Computed values

| compound | case | method | remark | result |
|---|---|---|---|---|
| tetragonal (P42/nmc) HfO2 with Gd on 12.5% of the cation sites, Si on 6.25% of the cation sites and compensating vacancies on 3.12% of the O sites | stress-free, one quasi-random Hf26Gd4Si2O62 cell | hybrid DFT (HSE06) | the same calculation in r2SCAN+rVV10 missed its lab check; the tetragonal cell is distorted, and is tetragonal only on average | mean static permittivity (at fixed strain) 24.4; lowest principal static permittivity (at fixed strain) 20.9; middle principal static permittivity (at fixed strain) 25.5; highest principal static permittivity (at fixed strain) 26.8 |
| monoclinic (P21/c) ZrO2 with Al on 6.25% of the cation sites and compensating vacancies on 1.56% of the O sites | clamped to the polar phase's (111) plane at +3% biaxial strain, in its own lowest orientation, one quasi-random Zr30Al2O63 cell | DFT (LDA) | not checked against measurements | mean static permittivity (at fixed strain) 21.9; static permittivity normal to the film (at fixed strain, with its long axis at about 55° to the film's normal, its twofold axis at about 55° to the film's normal and the normal within its obtuse angle) 20.0; mean optical permittivity 5.31; lowest principal static permittivity (at fixed strain) 17.9; middle principal static permittivity (at fixed strain) 21.8; highest principal static permittivity (at fixed strain) 26.1 |
| Ca-doped m-ZrO2 (P21/c), 3.12 cat% Ca, with 1.56% compensating O vacancies | on a (001) polar-phase template at -1% epitaxial strain, in its own energetically favored orientation, one Zr31CaO63 quasirandom configuration | r2SCAN+rVV10 | not checked against measurements | mean static permittivity (at fixed strain) 19.0; static permittivity normal to the film (at fixed strain, with its long axis along the film's normal and its twofold axis in the film's plane) 16.1; mean optical permittivity 4.84; lowest principal static permittivity (at fixed strain) 15.8; middle principal static permittivity (at fixed strain) 20.2; highest principal static permittivity (at fixed strain) 20.9 |
| LaAlO3 crystallized in a perovskite lattice | (001) film at +2% biaxial strain, space group Imma, pseudocubic axes a ≤ b, single domain at 0 K and fixed strain | r2SCAN+rVV10 with PBEsol's Born charges and ε∞ | not checked against measurements | mean static permittivity 29.2; static permittivity normal to the film 24.0; static permittivity along a 31.8; static permittivity along b 31.8; static permittivity along c 24.0 |
| anatase-phase TiO2 with 2 La substituted for Ti and 2 Li inserted interstitially in a cell of 8 formula units | lowest-energy configuration found, relaxed to zero stress, space group P-1, parent anatase axes with a ≤ b, single domain at 0 K and constant strain | DFT (PBEsol) | the same calculation in r2SCAN+rVV10 missed its lab check; the anatase cell is partly reconstructed | mean static permittivity 40.6; static permittivity along a 53.3; static permittivity along b 39.7; static permittivity along c 28.6 |
| perovskite SrTiO3:Zr (1 Zr_Ti per 4 f.u.) | film orientation: (001), biaxial strain: +3%, space group: P1, axes: pseudocubic with a ≤ b, single domain, temperature: 0 K, fixed strain | DFT (PBEsol) | the same calculation in r2SCAN+rVV10 missed its lab check; a very soft mode makes the permittivity uncertain normal to the film; for one orientation of the dopants; the cell is polar, so this may be a frozen ferroelectric's response; omits the quantum motion that keeps real SrTiO3 non-polar | mean static permittivity 76.5; static permittivity normal to the film 124; static permittivity along a 51.4; static permittivity along b 54.3; static permittivity along c 124 |
| polar orthorhombic (Pca21) HfO2 with W on 6.25% of the cation sites and compensating vacancies on 3.12% of the cation sites | stress-free, one quasi-random Hf29W2O64 cell | hybrid DFT (HSE06) | - | mean static permittivity (at fixed strain) 23.8; static permittivity along the long axis a (at fixed strain) 20.0; static permittivity along b (at fixed strain) 23.8; static permittivity along the polar axis c (at fixed strain) 27.4 |
| polar orthorhombic (Pca21) ZrO2 with Lu on 6.25% of the cation sites and compensating vacancies on 1.56% of the O sites | (001) film at +2% biaxial strain, one quasi-random Zr30Lu2O63 cell | DFT (r2SCAN) | not checked against measurements | mean static permittivity (at fixed strain) 28.2; static permittivity normal to the film (at fixed strain) 30.2; mean optical permittivity 4.94; static permittivity along the long axis a (at fixed strain) 22.4; static permittivity along b (at fixed strain) 32.0; static permittivity along the polar axis c (at fixed strain) 30.2 |
| tetragonal (P42/nmc) phase of HfO2 doped with La on 6.25% of cation sites, with 1.56% of the O sites vacant for charge compensation | on a (111) polar-phase template at -1% epitaxial strain, in its own energetically favored orientation, one Hf30La2O63 quasirandom configuration | DFT (PBEsol) | the same calculation in r2SCAN+rVV10 missed its lab check; the tetragonal cell is distorted, and is tetragonal only on average | mean static permittivity (at fixed strain) 35.3; static permittivity normal to the film (at fixed strain, with its fourfold axis at about 55° to the film's normal) 40.9; lowest principal static permittivity (at fixed strain) 24.8; middle principal static permittivity (at fixed strain) 32.3; highest principal static permittivity (at fixed strain) 48.7 |
| polar orthorhombic (Pca21) HfO2 with La on 6.25% of the cation sites and Ta on 6.25% of the cation sites | stress-free, one quasi-random Hf28La2Ta2O64 cell | DFT (r2SCAN) | - | mean static permittivity (at fixed strain) 23.7; static permittivity along the long axis a (at fixed strain) 20.7; static permittivity along b (at fixed strain) 26.2; static permittivity along the polar axis c (at fixed strain) 24.1 |
| La-doped m-Hf0.5Zr0.5O2 (P21/c), 6.25 cat% La, with 1.56% compensating O vacancies | on a (111) polar-phase template at +1% epitaxial strain, in its own energetically favored orientation, one Hf15Zr15La2O63 quasirandom configuration | DFT (PBEsol) | not checked against measurements | mean static permittivity (at fixed strain) 21.3; static permittivity normal to the film (at fixed strain, with its long axis at about 55° to the film's normal, its twofold axis at about 55° to the film's normal and the normal within its obtuse angle) 22.3; mean optical permittivity 5.30; lowest principal static permittivity (at fixed strain) 18.6; middle principal static permittivity (at fixed strain) 22.0; highest principal static permittivity (at fixed strain) 23.2 |
| polar orthorhombic (Pca21) HfO2 with Mg on 3.12% of the cation sites and compensating vacancies on 1.56% of the O sites | (111) film at -3% biaxial strain, one quasi-random Hf31MgO63 cell | DFT (r2SCAN) | not checked against measurements | mean static permittivity (at fixed strain) 20.3; static permittivity normal to the film (at fixed strain) 22.6; mean optical permittivity 4.66; static permittivity along the long axis a (at fixed strain) 17.8; static permittivity along b (at fixed strain) 21.1; static permittivity along the polar axis c (at fixed strain) 22.1 |
| tetragonal P42/nmc phase of ZrO2 with Y (3.12% of cation sites) and Ga (3.12% of cation sites), charge-balanced by vacancies on 1.56% of the O sublattice | fully relaxed Zr30YGaO63 supercell, one special quasi-random structure | DFT (LDA) | the same calculation in r2SCAN+rVV10 missed its lab check | mean static permittivity (at fixed strain) 35.9; lowest principal static permittivity (at fixed strain) 22.0; middle principal static permittivity (at fixed strain) 42.2; highest principal static permittivity (at fixed strain) 43.5 |
| monoclinic (P21/c) HfO2 with Be on 3.12% of the cation sites and compensating vacancies on 1.56% of the O sites | clamped to the polar phase's (111) plane at 0% biaxial strain, in its own lowest orientation, one quasi-random Hf31BeO63 cell | DFT (LDA) | not checked against measurements; the monoclinic phase is strongly distorted | mean static permittivity (at fixed strain) 22.7; static permittivity normal to the film (at fixed strain, with its long axis at about 55° to the film's normal, its twofold axis at about 55° to the film's normal and the normal within its acute angle) 20.2; mean optical permittivity 4.88; lowest principal static permittivity (at fixed strain) 15.6; middle principal static permittivity (at fixed strain) 21.6; highest principal static permittivity (at fixed strain) 31.0 |
| monoclinic (P21/c) ZrO2 with Be on 3.12% of the cation sites and compensating vacancies on 1.56% of the O sites | clamped to the polar phase's (111) plane at +2% biaxial strain, in its own lowest orientation, one quasi-random Zr31BeO63 cell | DFT (r2SCAN) | not checked against measurements | mean static permittivity (at fixed strain) 21.7; static permittivity normal to the film (at fixed strain, with its long axis at about 55° to the film's normal, its twofold axis at about 55° to the film's normal and the normal within its obtuse angle) 21.7; mean optical permittivity 4.93; lowest principal static permittivity (at fixed strain) 19.0; middle principal static permittivity (at fixed strain) 22.4; highest principal static permittivity (at fixed strain) 23.6 |
| perovskite CaTiO3 supercell of 8 formula units with 1 Ti replaced by Y and another 1 by Nb | lowest-energy configuration found, zero stress, space group P1, pseudocubic axes a ≤ b ≤ c, single-domain response at 0 K and constant strain | DFT (LDA) | the same calculation in r2SCAN+rVV10 missed its lab check; the cell is polar, so this may be a frozen ferroelectric's response; r2SCAN+rVV10 overestimates undoped CaTiO3's permittivity | mean static permittivity 142; static permittivity along a 123; static permittivity along b 243; static permittivity along c 60.5 |
| rutile-structured TiO2 with O-site co-substitution of 1 N and 1 F per 16-f.u. supercell | lowest arrangement found, stress-free, space group Fmm2, the ideal rutile cell's axes a ≤ b, single domain at 0 K and fixed strain | r2SCAN+rVV10 with PBEsol's Born charges and ε∞ | this method missed its lab check; functionals disagree over twofold along one direction; functionals disagree on how polar it is; the cell is polar, so this may be a frozen ferroelectric's response; undoped rutile TiO2 comes out much too soft | mean static permittivity 610; static permittivity along a 700; static permittivity along b 700; static permittivity along c 431 |
| tetragonal P42/nmc phase of Hf0.5Zr0.5O2 with La (6.25% of cation sites) and Ga (6.25% of cation sites), charge-balanced by vacancies on 3.12% of the O sublattice | fully relaxed Hf14Zr14La2Ga2O62 supercell, one special quasi-random structure | DFT (LDA) | the same calculation in r2SCAN+rVV10 missed its lab check; the tetragonal cell is distorted, and is tetragonal only on average; the cell is held, and may deform if free | mean static permittivity (at fixed strain) 31.6; lowest principal static permittivity (at fixed strain) 24.3; middle principal static permittivity (at fixed strain) 31.2; highest principal static permittivity (at fixed strain) 39.5 |
| Hf0.5Zr0.5O2 in the monoclinic P21/c phase | on a (111) polar-phase template at +3% epitaxial strain, in its own energetically favored orientation, one Hf16Zr16O64 quasirandom configuration | DFT (PBEsol) | not checked against measurements | mean static permittivity (at fixed strain) 20.9; static permittivity normal to the film (at fixed strain, with its long axis at about 55° to the film's normal, its twofold axis at about 55° to the film's normal and the normal within its obtuse angle) 21.1; mean optical permittivity 5.27; lowest principal static permittivity (at fixed strain) 16.9; middle principal static permittivity (at fixed strain) 22.0; highest principal static permittivity (at fixed strain) 23.9 |
| perovskite SrTiO3 with 2 Sc substituting for Ti and 1 O vacancy per 4 formula units | most stable configuration found, fully relaxed cell, monoclinic Cm, pseudocubic a ≤ b ≤ c, monodomain, constant strain, T = 0 K | r2SCAN+rVV10 with PBEsol's Born charges and ε∞ | this method missed its lab check; omits the quantum motion that keeps real SrTiO3 non-polar | mean static permittivity 27.6; static permittivity along a 28.3; static permittivity along b 25.6; static permittivity along c 28.7 |
| Sc-doped m-Hf0.75Zr0.25O2 (P21/c), 6.25 cat% Sc, with 1.56% compensating O vacancies | fully relaxed Hf23Zr7Sc2O63 supercell, one special quasi-random structure | DFT (r2SCAN) | - | mean static permittivity (at fixed strain) 17.9; lowest principal static permittivity (at fixed strain) 15.1; middle principal static permittivity (at fixed strain) 18.6; highest principal static permittivity (at fixed strain) 20.1 |
| monoclinic (P21/c) Hf0.5Zr0.5O2 with La on 3.12% and Gd on 3.12% of cation sites and compensating vacancies on 1.56% of O sites | fully relaxed Hf15Zr15LaGdO63 supercell, one special quasi-random structure | r2SCAN+rVV10 | - | mean static permittivity (at fixed strain) 18.9; lowest principal static permittivity (at fixed strain) 15.8; middle principal static permittivity (at fixed strain) 20.0; highest principal static permittivity (at fixed strain) 21.0 |
| rutile TiO2 with 2 Al for Ti and 1 O vacancy in 16 formula units | lowest arrangement found, (101) film at -1% biaxial strain, space group P1, the ideal rutile cell's axes, single domain at 0 K and fixed strain | r2SCAN+rVV10 with PBEsol's Born charges and ε∞ | this method missed its lab check; the rutile cell can't hold a distortion that may lower it; functionals disagree over twofold along one direction; for one orientation of the dopants; the cell is polar, so this may be a frozen ferroelectric's response; undoped rutile TiO2 comes out much too soft | mean static permittivity 173; static permittivity normal to the film 305; static permittivity along a 79.1; static permittivity along b 76.1; static permittivity along c 364 |
| polar orthorhombic (Pca21) HfO2 with Si on 6.25% of the cation sites and Ce on 6.25% of the cation sites | stress-free, one quasi-random Hf28Si2Ce2O64 cell | DFT (PBEsol) | - | mean static permittivity (at fixed strain) 25.4; static permittivity along the long axis a (at fixed strain) 20.4; static permittivity along b (at fixed strain) 26.7; static permittivity along the polar axis c (at fixed strain) 29.2 |